Computed values

Task: estimate the binary-encounter-Bethe (BEB) theory on G0W0 levels//ωB97X-D3(BJ) result for gaseous IrF(CO) (name: carbonylfluoroiridium) (remark: not checked against measurements).
Answer: electron-impact ionization rate coefficient (Maxwellian electrons, kT = 2 eV) 2.2e-16 m³/s, electron-impact ionization rate coefficient (Maxwellian electrons, kT = 3 eV) 1.9e-15 m³/s, electron-impact ionization rate coefficient (Maxwellian electrons, kT = 5 eV) 1.3e-14 m³/s and electron-impact ionization rate coefficient (Maxwellian electrons, kT = 10 eV) 6.7e-14 m³/s

Q: What does binary-encounter-Bethe (BEB) theory on G0W0 levels//ωB97X-D3(BJ) give for gaseous SeO2F (name: fluorodioxoselenium) (remark: not checked against measurements)?
A: The electron-impact ionization rate coefficient (Maxwellian electrons, kT = 2 eV) is 4.7e-17 m³/s, the electron-impact ionization rate coefficient (Maxwellian electrons, kT = 3 eV) is 6e-16 m³/s, the electron-impact ionization rate coefficient (Maxwellian electrons, kT = 5 eV) is 5.4e-15 m³/s and the electron-impact ionization rate coefficient (Maxwellian electrons, kT = 10 eV) is 3.7e-14 m³/s.

Task: estimate the binary-encounter-Bethe (BEB) theory on G0W0 levels//ωB97X-D3(BJ) result for gaseous Re(OH)4 (name: tetrahydroxorhenium) (remark: not checked against measurements).
Answer: electron-impact ionization rate coefficient (Maxwellian electrons, kT = 2 eV) 4.3e-16 m³/s, electron-impact ionization rate coefficient (Maxwellian electrons, kT = 3 eV) 3.1e-15 m³/s, electron-impact ionization rate coefficient (Maxwellian electrons, kT = 5 eV) 1.9e-14 m³/s and electron-impact ionization rate coefficient (Maxwellian electrons, kT = 10 eV) 9.3e-14 m³/s

Q: What does binary-encounter-Bethe (BEB) theory on Hartree-Fock orbitals with an ωB97M-V threshold give for gaseous CoH(CO)2 (name: dicarbonylhydridocobalt) (remark: not checked against measurements; its ionization threshold is unsure)?
A: The electron-impact ionization rate coefficient (Maxwellian electrons, kT = 2 eV) is 3.3e-16 m³/s, the electron-impact ionization rate coefficient (Maxwellian electrons, kT = 3 eV) is 2e-15 m³/s and the electron-impact ionization rate coefficient (Maxwellian electrons, kT = 5 eV) is 1.1e-14 m³/s.

Task: estimate the binary-encounter-Bethe (BEB) theory on Hartree-Fock orbitals with an ωB97M-V threshold result for gaseous BMe2(acac) (name: (acetylacetonato)dimethylborane) (remark: not checked against measurements).
Answer: electron-impact ionization rate coefficient (Maxwellian electrons, kT = 2 eV) 4e-16 m³/s, electron-impact ionization rate coefficient (Maxwellian electrons, kT = 3 eV) 3.3e-15 m³/s, electron-impact ionization rate coefficient (Maxwellian electrons, kT = 5 eV) 2.3e-14 m³/s and electron-impact ionization rate coefficient (Maxwellian electrons, kT = 10 eV) 1.3e-13 m³/s

Q: What does binary-encounter-Bethe (BEB) theory on G0W0 levels//ωB97X-D3(BJ) give for gaseous BF3(py) (name: trifluoro(pyridine)boron) (remark: not checked against measurements)?
A: The electron-impact ionization rate coefficient (Maxwellian electrons, kT = 2 eV) is 1.5e-16 m³/s, the electron-impact ionization rate coefficient (Maxwellian electrons, kT = 3 eV) is 1.6e-15 m³/s, the electron-impact ionization rate coefficient (Maxwellian electrons, kT = 5 eV) is 1.4e-14 m³/s and the electron-impact ionization rate coefficient (Maxwellian electrons, kT = 10 eV) is 9e-14 m³/s.

Q: What does binary-encounter-Bethe (BEB) theory on G0W0 levels//ωB97X-D3(BJ) give for gaseous CH3Cl (name: chloromethane) (remark: not checked against measurements)?
A: The electron-impact ionization rate coefficient (Maxwellian electrons, kT = 2 eV) is 1.1e-16 m³/s, the electron-impact ionization rate coefficient (Maxwellian electrons, kT = 3 eV) is 1.1e-15 m³/s, the electron-impact ionization rate coefficient (Maxwellian electrons, kT = 5 eV) is 8.1e-15 m³/s and the electron-impact ionization rate coefficient (Maxwellian electrons, kT = 10 eV) is 4.5e-14 m³/s.

Task: estimate the binary-encounter-Bethe (BEB) theory on G0W0 levels//ωB97X-D3(BJ) result for gaseous 4-MeC6H4NH2 (name: 4-methylaniline) (remark: not checked against measurements).
Answer: electron-impact ionization rate coefficient (Maxwellian electrons, kT = 2 eV) 8.9e-16 m³/s, electron-impact ionization rate coefficient (Maxwellian electrons, kT = 3 eV) 5.6e-15 m³/s, electron-impact ionization rate coefficient (Maxwellian electrons, kT = 5 eV) 3.1e-14 m³/s and electron-impact ionization rate coefficient (Maxwellian electrons, kT = 10 eV) 1.5e-13 m³/s

Q: What does binary-encounter-Bethe (BEB) theory on G0W0 levels//ωB97X-D3(BJ) give for gaseous GeCl2(NHMe2) (name: dichloro(dimethylamine)germanium) (remark: not checked against measurements)?
A: The electron-impact ionization rate coefficient (Maxwellian electrons, kT = 2 eV) is 6.2e-16 m³/s, the electron-impact ionization rate coefficient (Maxwellian electrons, kT = 3 eV) is 4.8e-15 m³/s, the electron-impact ionization rate coefficient (Maxwellian electrons, kT = 5 eV) is 3e-14 m³/s and the electron-impact ionization rate coefficient (Maxwellian electrons, kT = 10 eV) is 1.5e-13 m³/s.

Q: What does binary-encounter-Bethe (BEB) theory on G0W0 levels//ωB97X-D3(BJ) give for gaseous Se(tBu)Cl (name: (tert-butyl)chloroselenium) (remark: not checked against measurements)?
A: The electron-impact ionization rate coefficient (Maxwellian electrons, kT = 2 eV) is 6.3e-16 m³/s, the electron-impact ionization rate coefficient (Maxwellian electrons, kT = 3 eV) is 4.7e-15 m³/s, the electron-impact ionization rate coefficient (Maxwellian electrons, kT = 5 eV) is 2.9e-14 m³/s and the electron-impact ionization rate coefficient (Maxwellian electrons, kT = 10 eV) is 1.4e-13 m³/s.

Q: What does binary-encounter-Bethe (BEB) theory on G0W0 levels//ωB97X-D3(BJ) give for gaseous MoMeCl3 (name: trichloro(methyl)molybdenum) (remark: not checked against measurements)?
A: The electron-impact ionization rate coefficient (Maxwellian electrons, kT = 2 eV) is 4.4e-16 m³/s, the electron-impact ionization rate coefficient (Maxwellian electrons, kT = 3 eV) is 3.8e-15 m³/s, the electron-impact ionization rate coefficient (Maxwellian electrons, kT = 5 eV) is 2.6e-14 m³/s and the electron-impact ionization rate coefficient (Maxwellian electrons, kT = 10 eV) is 1.3e-13 m³/s.

Q: What does binary-encounter-Bethe (BEB) theory on G0W0 levels//ωB97X-D3(BJ) give for gaseous GaCl2(hmds) (name: (bis(trimethylsilyl)amido)dichlorogallium) (remark: not checked against measurements)?
A: The electron-impact ionization rate coefficient (Maxwellian electrons, kT = 2 eV) is 7.1e-16 m³/s, the electron-impact ionization rate coefficient (Maxwellian electrons, kT = 3 eV) is 6.6e-15 m³/s, the electron-impact ionization rate coefficient (Maxwellian electrons, kT = 5 eV) is 4.7e-14 m³/s and the electron-impact ionization rate coefficient (Maxwellian electrons, kT = 10 eV) is 2.6e-13 m³/s.

Q: What does binary-encounter-Bethe (BEB) theory on G0W0 levels//ωB97X-D3(BJ) give for gaseous AlMe3 (name: trimethylaluminium (TMA)) (remark: not checked against measurements)?
A: The electron-impact ionization rate coefficient (Maxwellian electrons, kT = 2 eV) is 3.2e-16 m³/s, the electron-impact ionization rate coefficient (Maxwellian electrons, kT = 3 eV) is 2.8e-15 m³/s, the electron-impact ionization rate coefficient (Maxwellian electrons, kT = 5 eV) is 1.9e-14 m³/s and the electron-impact ionization rate coefficient (Maxwellian electrons, kT = 10 eV) is 9.7e-14 m³/s.

Q: What does binary-encounter-Bethe (BEB) theory on Hartree-Fock orbitals with an ωB97M-V threshold give for gaseous Co(CO)(NO)(py) (name: carbonyl(nitrosyl)(pyridine)cobalt) (remark: not checked against measurements; its ionization threshold is unsure; spin-contaminated)?
A: The electron-impact ionization rate coefficient (Maxwellian electrons, kT = 2 eV) is 8.1e-16 m³/s, the electron-impact ionization rate coefficient (Maxwellian electrons, kT = 3 eV) is 4.4e-15 m³/s, the electron-impact ionization rate coefficient (Maxwellian electrons, kT = 5 eV) is 2.3e-14 m³/s and the electron-impact ionization rate coefficient (Maxwellian electrons, kT = 10 eV) is 1.2e-13 m³/s.

Task: estimate the binary-encounter-Bethe (BEB) theory on G0W0 levels//ωB97X-D3(BJ) result for gaseous ZnI (name: zinc monoiodide) (remark: not checked against measurements).
Answer: electron-impact ionization rate coefficient (Maxwellian electrons, kT = 2 eV) 6.9e-16 m³/s, electron-impact ionization rate coefficient (Maxwellian electrons, kT = 3 eV) 4.4e-15 m³/s, electron-impact ionization rate coefficient (Maxwellian electrons, kT = 5 eV) 2.2e-14 m³/s and electron-impact ionization rate coefficient (Maxwellian electrons, kT = 10 eV) 8.8e-14 m³/s

Q: What does binary-encounter-Bethe (BEB) theory on G0W0 levels//ωB97X-D3(BJ) give for gaseous Si(SiH3)F (name: fluoro(silyl)silicon) (remark: not checked against measurements)?
A: The electron-impact ionization rate coefficient (Maxwellian electrons, kT = 2 eV) is 4.3e-16 m³/s, the electron-impact ionization rate coefficient (Maxwellian electrons, kT = 3 eV) is 2.9e-15 m³/s, the electron-impact ionization rate coefficient (Maxwellian electrons, kT = 5 eV) is 1.6e-14 m³/s and the electron-impact ionization rate coefficient (Maxwellian electrons, kT = 10 eV) is 7.4e-14 m³/s.

Q: What does binary-encounter-Bethe (BEB) theory on G0W0 levels//ωB97X-D3(BJ) give for gaseous BCl2(dmae) (name: dichloro(2-dimethylaminoethoxy)borane) (remark: not checked against measurements)?
A: The electron-impact ionization rate coefficient (Maxwellian electrons, kT = 2 eV) is 4.6e-16 m³/s, the electron-impact ionization rate coefficient (Maxwellian electrons, kT = 3 eV) is 4.1e-15 m³/s, the electron-impact ionization rate coefficient (Maxwellian electrons, kT = 5 eV) is 2.9e-14 m³/s and the electron-impact ionization rate coefficient (Maxwellian electrons, kT = 10 eV) is 1.6e-13 m³/s.

Q: What does binary-encounter-Bethe (BEB) theory on G0W0 levels//ωB97X-D3(BJ) give for gaseous GeCl2(NMe2)2 (name: dichlorobis(dimethylamino)germane) (remark: not checked against measurements)?
A: The electron-impact ionization rate coefficient (Maxwellian electrons, kT = 2 eV) is 6.3e-16 m³/s, the electron-impact ionization rate coefficient (Maxwellian electrons, kT = 3 eV) is 5.2e-15 m³/s, the electron-impact ionization rate coefficient (Maxwellian electrons, kT = 5 eV) is 3.5e-14 m³/s and the electron-impact ionization rate coefficient (Maxwellian electrons, kT = 10 eV) is 1.8e-13 m³/s.

Task: estimate the binary-encounter-Bethe (BEB) theory on Hartree-Fock orbitals with an ωB97M-V threshold result for gaseous SiH(OEt)3 (name: triethoxysilane) (remark: not checked against measurements).
Answer: electron-impact ionization rate coefficient (Maxwellian electrons, kT = 2 eV) 2.3e-16 m³/s and electron-impact ionization rate coefficient (Maxwellian electrons, kT = 3 eV) 2.5e-15 m³/s

Q: What does binary-encounter-Bethe (BEB) theory on G0W0 levels//ωB97X-D3(BJ) give for gaseous Zr(MeCp)2 (name: bis(methylcyclopentadienyl)zirconium) (remark: not checked against measurements)?
A: The electron-impact ionization rate coefficient (Maxwellian electrons, kT = 2 eV) is 5.3e-15 m³/s, the electron-impact ionization rate coefficient (Maxwellian electrons, kT = 3 eV) is 2.1e-14 m³/s, the electron-impact ionization rate coefficient (Maxwellian electrons, kT = 5 eV) is 8.5e-14 m³/s and the electron-impact ionization rate coefficient (Maxwellian electrons, kT = 10 eV) is 3.3e-13 m³/s.

Q: What does binary-encounter-Bethe (BEB) theory on G0W0 levels//ωB97X-D3(BJ) give for gaseous SiH3(OtBu) (name: (tert-butoxy)silane) (remark: not checked against measurements)?
A: The electron-impact ionization rate coefficient (Maxwellian electrons, kT = 2 eV) is 2.4e-16 m³/s, the electron-impact ionization rate coefficient (Maxwellian electrons, kT = 3 eV) is 2.5e-15 m³/s, the electron-impact ionization rate coefficient (Maxwellian electrons, kT = 5 eV) is 1.9e-14 m³/s and the electron-impact ionization rate coefficient (Maxwellian electrons, kT = 10 eV) is 1.1e-13 m³/s.